DFT results

Hf$_{3}$BN$_{2}$ (Immm); DFT (r2SCAN); DOS near E$_{F}$ (about ±0.2 eV) 0.203 states/eV per atom